compound & space group & case & theory & result \\
\hline
MoMnAs & P-43m & - & r2SCAN+SOC & density of states within about 0.4 eV of the Fermi energy 0.398 states/eV per atom \\
orthorhombic Sn2Li2La3 & Immm & on the lattice of La3Zn2Sn2 & r2SCAN & average nearest-neighbor distance ⟨d_NN⟩ 2.928 Å; ⟨d⟩ from the Li site to its 3 NNs 2.639 Å \\